Calculated properties

silver copper fluoride (AgCuF3) (Pnma, no. 62) by r2SCAN meta-GGA => ρ 6.08 g cm⁻³, E_hull (compound itself excluded from the hull) -4 meV per atom, atomisation energy per atom 3.46 eV atom⁻¹
niobium iridium gallium arsenide (Nb2Ir2GaAs) (I-42d, no. 122) by r2SCAN meta-GGA => ρ 11.03 g cm⁻³, atomisation energy per atom 6.18 eV atom⁻¹
SrBiF6 (Cmme) by DFT (PBEsol) => ρ 5.70 g cm⁻³, electronic DOS g(EF) 0.39 per eV per atom
scandium iridium carbide (Sc3IrC4) (C2/m, no. 12) by r2SCAN meta-GGA => ρ 6.71 g cm⁻³, E_hull (compound itself excluded from the hull) -23 meV per atom, atomisation energy per atom 6.83 eV atom⁻¹, electronic DOS g(EF) 0.17 per eV per atom
UNiSn (F-43m) by r2SCAN meta-GGA => ρ 10.50 g cm⁻³, atomisation energy per atom 4.83 eV atom⁻¹, electronic DOS g(EF) 0.17 per eV per atom
radium neodymium bismuth oxide (Ra2NdBiO6) (R-3m, no. 166) by r2SCAN meta-GGA => ρ 8.18 g cm⁻³, E_hull (compound itself excluded from the hull) 126 meV per atom
vanadium chromium boride (VCrB4) (R3m, no. 160) by r2SCAN meta-GGA => ρ 5.02 g cm⁻³, E_hull (compound itself excluded from the hull) 62 meV per atom, atomisation energy per atom 5.99 eV atom⁻¹, electronic DOS g(EF) 0.34 per eV per atom
Sr2BN2I (P21/m) by r2SCAN meta-GGA => ρ 3.91 g cm⁻³, E_hull (compound itself excluded from the hull) -17 meV per atom, atomisation energy per atom 4.93 eV atom⁻¹ [experiment: Sr2BN2I (monoclinic): density = 3.936 g/cm³ (calculated from X-ray cell)]